ωB97M-V//ωB97X-D3(BJ) predicts that the gas-phase dipolar dissociation e⁻ + IrF(CO) → IrF⁻ + CO⁺ + e⁻ (remark: not checked against measurements) has a thermochemical threshold energy at 0 K of 15.16 eV.

CCSD(T)//ωB97X-D3(BJ) predicts that the gas-phase dissociative electron attachment e⁻ + CF3CHFCHF2 → CHF2CFCF3⁻ + H (parent molecule: 1,1,1,2,3,3-hexafluoropropane) (remark: not checked against measurements) has a thermochemical threshold energy at 0 K of 2.04 eV.

CCSD(T)//ωB97X-D3(BJ) predicts that the gas-phase dissociative ionization e⁻ + WBr2 → WBr + Br⁺ + 2 e⁻ (remark: not checked against measurements) has a thermochemical threshold energy at 0 K of 15.54 eV.

r²SCAN-D4//ωB97X-D3(BJ) gives the gas-phase dissociative ionization e⁻ + Mg(tBu)Cl → Mg(tBu) + Cl⁺ + 2 e⁻ (remark: not checked against measurements) a thermochemical threshold energy at 0 K of 17.75 eV.